aqueous [Cr(H2O)6]²⁺, octahedral, quintet / B3LYP-D4/C-PCM with 12 explicit outer waters / mean bond length from Cr to water: 2.236 Å / mean number of hydrogen bonds donated to the outer waters: 12 / mean number of hydrogen bonds accepted from the outer waters: 5.7